First-principles data

r²SCAN predicts that Cu in dilute solid solution in W4Re (#87) has a heat of solution of Cu of 0.93 eV, a heat of solution of Cu at saturation of 0.93 eV, a change of volume by one atom of Cu of -3.1 Å³ and an excess of the heat at saturation over that from the element of 0.00 eV.

r2SCAN+rVV10 gives Rb2SrTaO3N (#7) an energy of formation of -2.17 eV/atom.

r²SCAN gives CoZn2 (#164) a shear modulus of 37 GPa and a Young's modulus of 100 GPa.

HSE06 (on a learned potential's structures, which DFT didn't relax again where its forces were small, with any size correction from that potential's own relaxations, and in HSE06's lattice) gives La2CoO4 (I4/mmm) (ion: O, by: vacancy, directions: 1) a migration barrier for O by vacancies along the easiest path, by HSE06 of 0.44 eV.

HSE gives YbBe11Se12 (#157) a computed band gap of 2.45 eV.

r²SCAN predicts that Rh2AuZn2 (#51) has a density of 12.41 g/cm³, an energy above competing phases of 53 meV/atom, a cohesive energy of 3.73 eV/atom and a states at Fermi level of 0.45 per eV per atom.

r²SCAN gives MoNF (#51) a shear modulus of 108 GPa and a Young's modulus of 282 GPa.

r²SCAN gives BeSc2Se4 (#227) a bulk modulus of 72 GPa.